DFT results

| Compound | Case | Method | Remark | Quadrupole coupling C_Q of ¹⁷O [MHz] |
|---|---|---|---|---|
| amorphous InGaZnO4 of low density (5.24 g/cm³) | O atom (bonded to 3 In and 1 Zn; 3.27 Å from the defect) at an O vacancy holding two H (charge 0; as two H on metals; the missing O was bonded to 2 In and 1 Ga; nearest metals Ga at 1.8 Å, In at 2.3 Å, In at 2.4 Å, Ga at 3.2 Å and Ga at 3.4 Å) | LAK on r2SCAN geometries | such values missed their lab check; a learned potential made the glass; the sign means little, as η is near 1 | -2.12 |